Computed values

formula  system  theory  remark  result
the reaction Rh(acac)(cod)* → Rh(cod)* + acac* on Rh(211) precovered with 1.1 acac per nm²  1.78 nm² cell, acac: acetylacetonate, cod: 1,5-cyclooctadiene  rev-vdW-DF2  this method missed its lab check on clean surfaces' barriers; the barrier may be far too high, as the path may not begin at the reactant's lowest pose  reaction barrier measured from the adsorbed reactant 1.58 eV; transition-state energy relative to the gas-phase reactant -1.90 eV
reaction Ru(EtCp)2* → Ru(cyclo[C(CHCH3)CHCHCHCH])(EtCp)* + H* on Al-terminated RuAl(100) precovered with 4.3 C2H5 per nm²  simulation cell of 1.61 nm² in the surface plane  r2SCAN+rVV10//rev-vdW-DF2  the same calculation in rev-vdW-DF2 missed its lab check on clean surfaces' barriers  reaction barrier measured from the adsorbed reactant 1.71 eV; transition-state energy relative to the gas-phase reactant 0.98 eV; E_TS(covered) − E_TS(clean), both relative to the gas phase 0.54 eV
SiH(CH3)3(ads) → SiH(CH3)2(ads) + CH3(ads) on O-covered Ru(0001), initial O coverage 9.8 atoms nm⁻²  simulation cell of 1.02 nm² in the surface plane  RPBE//rev-vdW-DF2  the barrier may be too high, as the path starts above the reactants' lowest state; the layer rearranges into a higher form than its reference, and a lower one may exist; DFT didn't follow the whole path  reaction barrier measured from the adsorbed reactant 2.06 eV
reaction Ir(hfac)(CO)2* → Ir(hfac)(CO)* + CO* on Ir(111) precovered with 5.6 CO per nm²  1.61 nm² cell, hfac: hexafluoroacetylacetonate  optB88-vdW//rev-vdW-DF2  the same calculation in rev-vdW-DF2 missed its lab check on clean surfaces' barriers  reaction barrier measured from the adsorbed reactant 0.21 eV; transition-state energy relative to the gas-phase reactant -1.39 eV; E_TS(covered) − E_TS(clean), both relative to the gas phase 1.15 eV
the reaction Hf(cyclo[CCHCHCHCH])Cl3* → HfCl3* + cyclo[CCHCHCHCH]* on Hf/N-terminated HfN(100)  -  r2SCAN+rVV10//rev-vdW-DF2  the same calculation in rev-vdW-DF2 missed its lab check  reaction barrier measured from the adsorbed reactant 2.35 eV
bond-breaking step MoO2F2* → MoO2F* + fluorine adatom on molybdenum (110) with a preadsorbed CO density of 10.7 nm⁻²  simulation cell of 1.12 nm² in the surface plane  RPBE//rev-vdW-DF2  the barrier may be too high, as the path starts above the reactants' lowest state; the layer rearranges into a higher form than its reference, and a lower one may exist; the reactant is unbound in this method, so this means little  reaction barrier measured from the adsorbed reactant 1.39 eV
dissociation of adsorbed CH3CH2CH3 into adsorbed CH3CHCH3 and H on Ni/Si-terminated NiSi(010) (b < a < c setting)  -  r2SCAN+rVV10//rev-vdW-DF2  the same calculation in rev-vdW-DF2 missed its lab check  reaction barrier measured from the adsorbed reactant 1.14 eV; transition-state energy relative to the gas-phase reactant 0.78 eV
reaction (EtCp)* → cyclo[C(CHCH3)CHCHCHCH]* + H* on Al-terminated NiAl(100)  -  r2SCAN+rVV10//rev-vdW-DF2  the same calculation in rev-vdW-DF2 missed its lab check  reaction barrier measured from the adsorbed reactant 0.94 eV
elementary step Si2H6* → SiH3SiH2* + H* on the Si termination of tetragonal MoSi2(112) at 6.5 nm⁻² Br precoverage  simulation cell of 1.24 nm² in the surface plane  optB88-vdW//rev-vdW-DF2  the same calculation in rev-vdW-DF2 missed its lab check on clean surfaces' barriers; the surface itself rearranges; the layer has a lower arrangement that the search missed  reaction barrier measured from the adsorbed reactant 1.01 eV
elementary step Co(CO)4* → Co(CO)3* + CO* on CoAl(110) (Al/Co termination) precovered with 4.4 H per nm²  simulation cell of 0.91 nm² in the surface plane  r2SCAN+rVV10//rev-vdW-DF2  the same calculation in rev-vdW-DF2 missed its lab check on clean surfaces' barriers; it may split as it lands; the slab's lower magnetic state isn't used  reaction barrier measured from the adsorbed reactant 0.03 eV
decomposition of surface-bound Si2H6 to surface-bound SiH3SiH2 and H on Si-terminated IrSi(011) (b < a < c) bearing an Cl precoverage of 8.9 per nm²  simulation cell of 1.57 nm² in the surface plane  RPBE//rev-vdW-DF2  the reactant is unbound in this method, so this means little  reaction barrier measured from the adsorbed reactant 1.84 eV
the reaction SiH3CH3* → SiH2CH3* + H* on Ru/Si-terminated CsCl-type RuSi(110) precovered with 3.1 PF3 per nm²  0.97 nm² cell  RPBE//rev-vdW-DF2  it may split as it lands  reaction barrier measured from the adsorbed reactant 0.30 eV